DFT results

[r2SCAN] Zn4Be3Si3O12S in P-43n: Zn-projected mean phonon frequency = 181 cm^-1, Be-projected mean phonon frequency = 682 cm^-1, Si-projected mean phonon frequency = 599 cm^-1, O-projected mean phonon frequency = 533 cm^-1, S-projected mean phonon frequency = 274 cm^-1
[r2SCAN] RbBeF3 in P212121: Rb-projected mean phonon frequency = 79 cm^-1, Be-projected mean phonon frequency = 716 cm^-1, F-projected mean phonon frequency = 291 cm^-1
[r2SCAN] Sr3CaCu2O6 in Cm: Sr-projected mean phonon frequency = 155 cm^-1, Ca-projected mean phonon frequency = 202 cm^-1, Cu-projected mean phonon frequency = 224 cm^-1, O-projected mean phonon frequency = 358 cm^-1
[r2SCAN] LiCo5S8 in F-43m: Li-projected mean phonon frequency = 407 cm^-1, Co-projected mean phonon frequency = 225 cm^-1, S-projected mean phonon frequency = 284 cm^-1
[r2SCAN] Rb2YPuO6 in Fm-3m: Rb-projected mean phonon frequency = 104 cm^-1, Y-projected mean phonon frequency = 177 cm^-1, Pu-projected mean phonon frequency = 183 cm^-1, O-projected mean phonon frequency = 348 cm^-1
[r2SCAN] PdAl2 in Fm-3m: Pd-projected mean phonon frequency = 135 cm^-1, Al-projected mean phonon frequency = 243 cm^-1
[r2SCAN+rVV10] α-titanium nitride iodide: mean phonon frequency = 287 cm^-1, Debye temperature from the first moment of the phonon density of states = 550 K, width of the largest phonon bandgap = 0 cm^-1, energy of zero-point lattice vibrations = 53.3 meV per atom, specific heat at constant volume at 298 K = 0.326 J g⁻¹ K⁻¹
[r2SCAN+U] barium nickel vanadate in R-3: Ba-projected mean phonon frequency = 80 cm^-1, Ni-projected mean phonon frequency = 220 cm^-1, V-projected mean phonon frequency = 417 cm^-1, O-projected mean phonon frequency = 438 cm^-1
[r2SCAN] Ta4AlC3 MAX phase: Ta-projected mean phonon frequency = 154 cm^-1, Al-projected mean phonon frequency = 244 cm^-1, C-projected mean phonon frequency = 627 cm^-1
[r2SCAN] Ti5Se4 in I4/m: Ti-projected mean phonon frequency = 220 cm^-1, Se-projected mean phonon frequency = 165 cm^-1
[r2SCAN] RhAsS in Pca21: Rh-projected mean phonon frequency = 204 cm^-1, As-projected mean phonon frequency = 222 cm^-1, S-projected mean phonon frequency = 322 cm^-1
[r2SCAN+rVV10] PbCl2-type tin dichloride: Sn-projected mean phonon frequency = 76 cm^-1, Cl-projected mean phonon frequency = 143 cm^-1